Calculated properties

Task: estimate the r2SCAN result for Sr3TiGeO7 (I4mm).
Answer: atomic volume 12.6 Å³/atom

Q: What does SevenNet-0 (machine-learned potential) give for ordered NaMg0.5Zn0.5F3 (R3)?
A: The bulk modulus B0 is 61 GPa.

Q: What does rVV10 give for C22H15I2O6P (P1)?
A: The bulk modulus B0 is 12 GPa.

Q: What does r2SCAN give for SrCuO2 (Cmmm)?
A: The Debye characteristic temperature from elastic data is 406.1 K.

Task: estimate the PBEsol result for CsAlSe3 (Cc).
Answer: atomic volume 32.2 Å³/atom

Q: What does rev-vdW-DF2 give for Hf4AuGeC2 (P-6m2) (remark: doubtful: it includes the strain energy of another functional's geometry)?
A: The formation energy from the elements is -0.85 eV per atom.

Q: What does SCAN give for β1-trinickel silicide?
A: The formation energy from the elements is -0.47 eV per atom.
When it is measured, the formation enthalpy is -149 kJ/mol (298 K).

Task: estimate the SevenNet-l3i5 (machine-learned potential) result for LuAg7O12 (Im-3) (remark: without LO-TO splitting).
Answer: ω_max(Γ) 510 cm-1

Q: What does LDA give for Ca4Sb2S (I4/mmm)?
A: The atomic volume is 28.8 Å³/atom.

Task: estimate the r2SCAN+D3(BJ) result for Zr2VS4Se2 (P3m1) (at 6 GPa).
Answer: density of states within about 0.2 eV of the Fermi energy 0.275 states/eV per atom, electron spin polarization in an energy window around EF 3.09 % and highest spin magnetic moment among all atomic sites 1.130 μ_B

Q: What does MACE-MPA-0 (machine-learned potential) give for Ba2LuWO6 (P4/mmm) (+1% uniaxial strain along [100])?
A: The atomic volume is 15.3 Å³/atom.

Task: estimate the TM result for TaNbB3 (Amm2) (uniaxially strained by +1.5% along [010], zero transverse strain).
Answer: density of states within about 0.2 eV of the Fermi energy 0.271 states/eV per atom

Task: estimate the WC result for CSi5 (P2/c).
Answer: calculated VBM–CBM gap 0.00 eV

Task: estimate the HSE06+BSE result for InWN3 (Pmc21) ((001) biaxial strain, ε = +1%).
Answer: median photon energy of the optical transitions 4.490 eV

Q: What does rev-vdW-DF2 give for CN2OS2 (P212121)?
A: The median photon energy of the optical transitions is 5.919 eV.

Q: What does LDA give for SrPbH2O2ClBr (P3m1) (-0.8% uniaxial strain along [11-20])?
A: The calculated VBM–CBM gap is 2.76 eV.

Q: What does HSEsol give for ordered Mg0.25Cd0.75S0.5Te0.25Se0.25 (Pm)?
A: The calculated lowest direct band-gap energy E_dir is 1.416 eV.

Task: estimate the r2SCAN-L result for NbIr2 (Fd-3m).
Answer: density of states within about 0.2 eV of the Fermi energy 1.340 states/eV per atom

Q: What does PBEsol give for ordered Cd0.5Hg0.5Te (P4/mmm)?
A: The atomic volume is 27.1 Å³/atom.

Task: estimate the LDA result for CH2N4 (P1).
Answer: calculated VBM–CBM gap 4.85 eV

Q: What does PBEsol give for HfFePd6 (P4/mmm) ((001) biaxial strain, ε = -1.6%)?
A: The E_strain is 6.209 meV per atom and the mean in-plane stress σ∥ (positive = tensile) is -4.375 GPa.

Q: What does PET-OMat-S (machine-learned potential) give for ordered Li2Si0.5Ge0.5S3 (P1)?
A: The G_Hill is 16.97 GPa, the modulus of elasticity (Hill average) is 43.63 GPa, the Poisson's ratio (Voigt–Reuss–Hill average) is 0.285, the polycrystalline longitudinal sound velocity is 5.079 km s⁻¹, the shear sound speed (polycrystalline) is 2.784 km s⁻¹ and the Debye characteristic temperature from elastic data is 338.9 K.

Task: estimate the r2SCAN result for PbCdSn2S4 (P2/m).
Answer: formation energy from the elements -0.52 eV per atom

Task: estimate the rVV10 result for C2As2O6S2 (C2/c) (pressure: 6 GPa) (remark: doubtful).
Answer: electron effective mass m* 3.10 m0